{"compound": "NaCd(BF4)F2", "space_group": "C2, no. 5", "method": "r2SCAN shifted to the HSE06 gap", "refractive index at 589 nm (along b)": 1.40, "refractive index at 589 nm (at 36° from c)": 1.40, "refractive index at 589 nm (at 38° from a)": 1.41}
{"compound": "CoNi4Pt3 intermetallic", "space_group": "C2/m, no. 12", "method": "r2SCAN meta-GGA", "site moments (Co) [μB]": 2.08}
{"compound": "Cs3Y3PuO8 (cesium yttrium plutonium oxide)", "space_group": "R-3m, no. 166", "method": "r2SCAN meta-GGA", "site moments (Pu) [μB]": 3.57}
{"compound": "Ta5Cr4Fe intermetallic", "space_group": "P4/mmm, no. 123", "method": "r2SCAN meta-GGA", "volume [Å³ per atom]": 15}
{"compound": "CsTl2AsO4", "space_group": "Imm2, no. 44", "method": "HSE06 hybrid DFT", "calculated least direct gap [eV]": 3.71, "calculated band gap with spin-orbit coupling [eV]": 3.61, "calculated least direct gap with spin-orbit coupling [eV]": 3.61}
{"compound": "DyTiGe (dysprosium titanium germanide)", "space_group": "P4/nmm, no. 129", "method": "r2SCAN meta-GGA", "reflectance (450 nm) [%]": 51, "reflectance (550 nm) [%]": 45, "reflectance (633 nm) [%]": 47, "reflectance (650 nm) [%]": 46}
{"compound": "SrEuAuSb", "space_group": "F-43m", "method": "r2SCAN+rVV10", "volume [Å³ per atom]": 29}
{"compound": "Ti6Ir5Cu intermetallic", "space_group": "Immm, no. 71", "method": "r2SCAN meta-GGA", "states at Fermi level with spin-orbit coupling [per eV per atom]": 0.90, "cohesive energy with spin-orbit coupling [eV/atom]": 6.11}